At the PBE level, a 2D sheet of TaRe$_{2}$S$_{5}$Se (+2.4% in-plane uniaxial strain perpendicular to the shortest lattice vector, other dimensions fixed) (remark: doubtful) shows a work function of 4.71 eV.
At the HSE06 level, GaAlAsSb (space group P3m1) (+1% equibiaxial strain in (0001)) shows a calculated energy gap of 0.99 eV.
At the PBE+D3(BJ) level, MgF2 (space group P-3m1) shows a calculated energy gap of 6.78 eV. Measurements on MgF2 (P42/mnm) find an optical gap of 11.8 eV (single crystal).
According to SevenNet-0 (machine-learned potential), LiInTi$_{2}$O$_{6}$ (space group R3) (remark: without LO-TO splitting) has an ω$_{max}$(Γ) of 680 1/cm.
According to PBEsol, ordered In$_{0.5}$Ga$_{0.5}$S (space group P4/mmm) has a lowest Γ-point phonon frequency excluding acoustic modes (imaginary reported as negative) of 68.16 1/cm.
At the rVV10 level, MnCl$_{2}$ (space group C2/m) ((001) plane strained biaxially by -3.6%, remaining dimensions unchanged) shows a max. atomic spin moment m$_{s}$ of 4.291 μB, a ΔE vs. the undeformed cell of 16.73 meV atom⁻¹ and an average in-plane stress (σ$_{xx}$ + σ$_{yy}$)/2 (tensile > 0) of -3.540 GPa.
According to AM05, Mn$_{2}$PtPd$_{5}$ (space group P4/mmm) (lattice fixed to that of Mn$_{2}$PtNi$_{5}$) has a DOS within ~0.2 eV of E$_{F}$ of 0.891 states/eV per atom, a spin polarisation near the Fermi level of 42.36 % and a max. atomic spin moment m$_{s}$ of 3.248 μB.
At the LDA level, Ge$_{9}$Sn$_{2}$Si (space group Cm) shows an a-axis lattice constant of 7.039 Å, a b of 12.20 Å, a cell parameter along the c axis of 7.034 Å, a mass per unit volume of 5.361 g/cm^3, an average distance from each atom to its closest neighbor of 2.439 Å and an angle between the a and c axes of the conventional cell of 109.5 °.